Simulation summary

compound & space group & system & theory & remark & result & observed \\
\hline
a free-standing (-101) film of 8 cation layers cut from monoclinic (P21/c) HfO2 & - & at +1.5% biaxial strain, bare & r2SCAN+rVV10 & not checked against measurements & surface energy γ (mean of both faces, relative to the equally strained crystal) 1.8 J/m²; energy with respect to strain-free monoclinic bulk (P21/c) 508.8 meV per cation; energy of the bulk counterpart under the same strain above the strain-free bulk P21/c phase 18.9 meV per cation; absolute vacuum-level difference between the two surfaces 0.00 eV & - \\
free-standing (111)-cut slab of CaF₂-type CeO2 (Fm-3m) containing 5 cation planes & - & 1 O removed per 51 Å² of each surface, with 2 F added in place of each & PBEsol on r2SCAN+rVV10 geometries & not checked against measurements & surface energy γ (mean of both faces, relative to the crystal and free HF and H2O at 0 K) 0.3 J/m²; energy relative to the bulk cubic (fluorite, Fm-3m) phase and free HF and H2O at 0 K 111.0 meV per cation; energy of the exchange reaction between the bare film and HF, evolving H2O, per O replaced by 2 F (negative if exothermic) -1.522 eV; absolute vacuum-level difference between the two surfaces 0.00 eV & - \\
a free-standing (110) film of 6 cation layers cut from tetragonal (P42/nmc) ZrO2 & - & indexed on a 3.6 × 3.6 × 5.2 Å cell, at +3% biaxial strain, bare, held to its symmetry & PBEsol in Quantum ESPRESSO on r2SCAN+rVV10 geometries & not checked against measurements; keeps its phase only while its symmetry is held & surface energy γ (mean of both faces, relative to the equally strained crystal) 2.0 J/m² & - \\
a free-standing (101) film of 6 cation layers cut from rutile (P42/mnm) TiO2 & - & 2×1 cell, with 5 H2O taken up on each face per 50 Å² cell & one-shot HSE06 on r2SCAN+rVV10 orbitals and geometries & the same calculation in r2SCAN+rVV10 missed its lab check & surface energy γ (mean of both faces, relative to the crystal and free H2O at 0 K) -0.4 J/m²; adsorption energy per H2O relative to the bare film (negative if favorable) -0.920 eV & - \\
rhodium metal & Fm-3m & (132) face, unreconstructed (111) vicinal & r2SCAN+rVV10 on rescaled PBEsol geometries & not checked against measurements; run without spin, though a magnetic state lies lower & surface energy γ 3.1 J/m² & - \\
rhodium silicide & Pnma & (111) face, outer planes as cut: Rh/Si/Rh/Si at depths of 0.0/0.8/1.0/1.1 Å, axes: 5.6 × 3.1 × 6.4 Å & rev-vdW-DF2 & not checked against measurements & surface energy γ 2.0 J/m² & - \\
(100) slab in vacuum with 8 cation layers cleaved from bulk rock-salt MgO (space group Fm-3m) & - & 2×2 supercell, 2 HCl adsorbed on each surface per 35 Å² cell & LDA on r2SCAN+rVV10 geometries & not checked against measurements & surface energy γ (mean of both faces, relative to the crystal and free HCl at 0 K) 0.2 J/m²; energy relative to the bulk rock salt (Fm-3m) phase and free HCl at 0 K 27.4 meV per cation; adsorption energy per HCl relative to the bare film (negative if favorable) -1.087 eV & - \\
isolated slab with 2 metal-atom layers built from bulk P21/c Hf0.5Zr0.5O2 in the (001) orientation & - & Hf and Zr ordered on alternating planes, unpassivated & r2SCAN+rVV10 & not checked against measurements; it may have no barrier to the lower form; only metastable & surface energy γ (mean of both faces) 2.1 J/m²; relative energy with the bulk monoclinic (P21/c) phase set to zero 1761.4 meV per cation; energy relative to the most stable structure found for this film 377 meV per cation; absolute vacuum-level difference between the two surfaces 0.10 eV & - \\
PdAl & P2_13 & (110) face, outer planes as cut: Al/AlPd/Pd/Pd at depths of 0.0/0.7/1.4/1.7 Å & rev-vdW-DF2 & not checked against measurements & surface energy γ 1.8 J/m² & - \\
a free-standing (100) film of 5 cation layers cut from θ (C2/m) Al2O3 & - & indexed on a 11.8 × 2.9 × 5.6 Å cell, bare & LDA on r2SCAN+rVV10 geometries & not checked against measurements & surface energy γ (mean of both faces) 1.3 J/m²; energy relative to the bulk α (corundum, R-3c) phase 384.3 meV per cation; energy of the crystal that it was cut from relative to the bulk α (corundum, R-3c) phase 127.8 meV per cation; absolute vacuum-level difference between the two surfaces 2.47 eV & - \\
Al & Fm-3m & (401) surface, unreconstructed, vicinal to (100) & PBEsol & not checked against measurements & surface energy γ 1.2 J/m² & Al (Fm-3m): mean surface energy = 0.98 J/m² (crystal-vapor) \\
dinickel silicide & Pnma & (011) face, outer planes as cut: Ni2/Si2/Si2/Ni2 at depths of 0.0/0.2/1.1/1.2 Å, axes: 5.0 × 3.7 × 7.0 Å & rev-vdW-DF2 & not checked against measurements & surface energy γ (at mid-range chemical potentials) 2.3 J/m²; surface energy γ (Si-poor limit) 2.4 J/m²; surface energy γ (Si-rich limit) 2.1 J/m² & - \\
Pt2Si & I4/mmm & (100) surface, axes: 4.0 × 4.0 × 6.0 Å & RPBE//rev-vdW-DF2 & not checked against measurements & surface energy γ 1.3 J/m² & - \\
(10-10) slab in vacuum with 6 cation layers cleaved from bulk wurtzite ZnO (space group P6_3mc) & - & lattice relaxed parallel to the surface, original as-cut areas, both faces bare & r2SCAN on r2SCAN+rVV10 geometries & not checked against measurements & surface energy γ (mean of both faces) 1.1 J/m²; ΔE vs. bulk WZ (P63mc) 191.8 meV per cation; absolute vacuum-level difference between the two surfaces 0.00 eV & - \\
C2/m β-Ga2O3 as a free-standing (001) film of 6 cation layers & - & hkl for a 12.2 × 3.0 × 5.8 Å cell, adsorbate-free, in-plane cell optimized, areas quoted as cleaved & r2SCAN+rVV10 & not checked against measurements & surface energy γ (mean of both faces) 1.8 J/m²; energy relative to the bulk β (C2/m) phase 358.1 meV per cation; absolute vacuum-level difference between the two surfaces 0.00 eV & - \\
zirconium disilicide & Cmcm & (010) face, outer planes as cut: Zr/Si/Si/Zr at depths of 0.0/0.8/2.3/3.1 Å, axes: 3.7 × 14.8 × 3.7 Å & optB88-vdW//rev-vdW-DF2 & not checked against measurements & surface energy γ (at mid-range chemical potentials) 2.2 J/m² & - \\